| Compound | Space group | Method | Result |
|---|---|---|---|
| Ag5Au5Sn2 | C2/m, monoclinic | DFT-r2SCAN | interband ε2 (3 eV) 6.3; interband ε2 (5 eV) 4.3 |
| Hf2Ni2Ir4B | I4/mmm, tetragonal | DFT-r2SCAN | interband ε2 (3 eV) 23; interband ε2 (5 eV) 12 |
| CaRhGa4 | Pmma, orthorhombic | DFT-r2SCAN | interband ε2 (3 eV) 15; interband ε2 (5 eV) 7.9 |
| La3Mg3PtIn2 | P-62m | DFT-r2SCAN | interband ε2 (3 eV) 7.6; interband ε2 (5 eV) 7.0 |
| La2Rh3Ga | R-3m, rhombohedral | DFT-r2SCAN | interband ε2 (3 eV) 18; interband ε2 (5 eV) 10 |
| LaScNi4Ga2 | P-6m2, hexagonal | DFT-r2SCAN | interband ε2 (3 eV) 11; interband ε2 (5 eV) 7.1 |
| Zr2RhGa2 | P4/mbm, tetragonal | DFT-r2SCAN | interband ε2 (3 eV) 14; interband ε2 (5 eV) 7.3 |
| CuPdRh2O6 | Cmmm, orthorhombic | r²SCAN+U | interband ε2 (0.5 eV) 29; interband ε2 (0.75 eV) 15; interband ε2 (1 eV) 9.4; interband ε2 (1.25 eV) 4.7; interband ε2 (1.5 eV) 4.2; interband ε2 (2 eV) 6.0 |
| Ca5InSn4 | P4/mmm, tetragonal | DFT-r2SCAN | interband ε2 (3 eV) 9.1; interband ε2 (5 eV) 6.7 |
| Ca4Zn2Ga | R-3m, rhombohedral | DFT-r2SCAN | interband ε2 (3 eV) 4.9; interband ε2 (5 eV) 4.7 |
| Sc3RhIn2 | Cmmm, orthorhombic | DFT-r2SCAN | interband ε2 (3 eV) 16; interband ε2 (5 eV) 9.6 |
| CaLaNi8B2 | P6/mmm, hexagonal | DFT-r2SCAN | interband ε2 (0.5 eV) 67; interband ε2 (0.75 eV) 52; interband ε2 (1 eV) 54; interband ε2 (1.25 eV) 38; interband ε2 (1.5 eV) 25; interband ε2 (2 eV) 25 |
| Mg3TaPd12 | P4/mmm, tetragonal | DFT-r2SCAN | interband ε2 (3 eV) 15; interband ε2 (5 eV) 5.4 |
| AgAu2GaTe4 | I-42m, tetragonal | r²SCAN+rVV10 | interband ε2 (3 eV) 4.3; interband ε2 (5 eV) 8.7 |
| PuSn2Sb | P4/mmm | r²SCAN+rVV10 | interband ε2 (0.5 eV) 84; interband ε2 (0.75 eV) 62; interband ε2 (1 eV) 57; interband ε2 (1.25 eV) 50; interband ε2 (1.5 eV) 45; interband ε2 (2 eV) 25 |
| NbNi2Pd | Pmmn | DFT-r2SCAN | interband ε2 (3 eV) 30; interband ε2 (5 eV) 7.8 |
| ScVGe | P4/nmm, tetragonal | DFT-r2SCAN | interband ε2 (3 eV) 12; interband ε2 (5 eV) 6.6 |
| MnNiZn | Imm2, orthorhombic | DFT-r2SCAN | interband ε2 (0.5 eV) 13; interband ε2 (0.75 eV) 5.7; interband ε2 (1 eV) 9.9; interband ε2 (1.25 eV) 11; interband ε2 (1.5 eV) 10; interband ε2 (2 eV) 13 |
| Ca2La3 | R-3m | DFT-r2SCAN | interband ε2 (0.5 eV) 73; interband ε2 (0.75 eV) 48; interband ε2 (1 eV) 41; interband ε2 (1.25 eV) 36; interband ε2 (1.5 eV) 25; interband ε2 (2 eV) 15 |
| Ca3AgGe3 | C2/m, monoclinic | DFT-r2SCAN | interband ε2 (3 eV) 15; interband ε2 (5 eV) 6.3 |
| Y2Ru2Zn3 | C2/m, monoclinic | DFT-r2SCAN | interband ε2 (0.5 eV) 65; interband ε2 (0.75 eV) 43; interband ε2 (1 eV) 33; interband ε2 (1.25 eV) 25; interband ε2 (1.5 eV) 27; interband ε2 (2 eV) 19 |
| ScGe | I41/amd | DFT-r2SCAN | interband ε2 (0.5 eV) 44; interband ε2 (0.75 eV) 20; interband ε2 (1 eV) 23; interband ε2 (1.25 eV) 19; interband ε2 (1.5 eV) 14; interband ε2 (2 eV) 17 |
| Mg2Hg | Pnma, orthorhombic | DFT-r2SCAN | interband ε2 (3 eV) 7.4; interband ε2 (5 eV) 1.4 |
| Pt5Cu4Ga | P4/mmm, tetragonal | DFT-r2SCAN | interband ε2 (3 eV) 13; interband ε2 (5 eV) 5.8 |
| W2Fe | I4/mcm, tetragonal | DFT-r2SCAN | interband ε2 (0.5 eV) 70; interband ε2 (0.75 eV) 63; interband ε2 (1 eV) 45; interband ε2 (1.25 eV) 42; interband ε2 (1.5 eV) 37; interband ε2 (2 eV) 34 |
| SrScZn4 | P6/mmm, hexagonal | DFT-r2SCAN | interband ε2 (3 eV) 11; interband ε2 (5 eV) 5.4 |
| ScTaFe2 | P4/mmm, tetragonal | DFT-r2SCAN | interband ε2 (3 eV) 24; interband ε2 (5 eV) 15 |
| Hf4GaGe | I422, tetragonal | DFT-r2SCAN | interband ε2 (3 eV) 16; interband ε2 (5 eV) 8.0 |
| CuBi | Pmma, orthorhombic | r²SCAN+rVV10 | interband ε2 (0.5 eV) 33; interband ε2 (0.75 eV) 29; interband ε2 (1 eV) 33; interband ε2 (1.25 eV) 32; interband ε2 (1.5 eV) 29; interband ε2 (2 eV) 18 |
| MgIr3Al2 | Cmmm | DFT-r2SCAN | interband ε2 (0.5 eV) 33; interband ε2 (0.75 eV) 17; interband ε2 (1 eV) 8.6; interband ε2 (1.25 eV) 6.2; interband ε2 (1.5 eV) 7.9; interband ε2 (2 eV) 13 |
| NbTcP | Pnma | DFT-r2SCAN | interband ε2 (3 eV) 21; interband ε2 (5 eV) 12 |
| ScMo | P4/nmm, tetragonal | DFT-r2SCAN | interband ε2 (3 eV) 19; interband ε2 (5 eV) 11 |